Computed values

one-shot HSE06 on r²SCAN+rVV10 orbitals and geometries gives a substrate-free TiO2 film (tetragonal rutile, P42/mnm) with (101) orientation and 6 layers of cations (2×1 cell, with 2 HF taken up on each face per 50 Å² cell) (remark: not checked against measurements; sensitive to the arrangement of H; one-shot gaps come out too wide in this compound; the k-mesh can miss a band edge) an electron affinity (mean of both faces) of 4.44 eV and a computed band gap (counting any surface states) of 4.1 eV.
one-shot HSE06 on r²SCAN+rVV10 orbitals and geometries gives a free-standing (010) film of 6 cation layers cut from monoclinic (P21/c) HfO2 (with 1 NH3 taken up on each face per 26 Å² cell) (remark: not checked against measurements; sensitive to the arrangement of H; the k-mesh can miss a band edge) an electron affinity (from the bulk band edge, mean of both faces) of 1.64 eV.